Simulation summary

Al(CH3)2Cl on η2-CuAl(001), Al/Cu termination, axes chosen so that b < c < a was studied in r2SCAN+rVV10//rev-vdW-DF2 (remark: the same calculation in rev-vdW-DF2 missed its lab check on binding energies), where its harmonic ΔG_ads at 200 °C, 10 Pa equals -0.44 eV, its harmonic ΔG_ads at 300 °C, 10 Pa equals -0.16 eV and its harmonic ΔG_ads at 400 °C, 10 Pa equals 0.12 eV.
Within rev-vdW-DF2, AlH2(CH3) adsorbed on the (10-11) facet of Ni2Al3 with Al as the terminating layer (remark: this method missed its lab check on binding energies) is found to have a harmonic ΔG_ads at 200 °C, 10 Pa of -1.01 eV, a harmonic ΔG_ads at 300 °C, 10 Pa of -0.76 eV and a harmonic ΔG_ads at 400 °C, 10 Pa of -0.50 eV.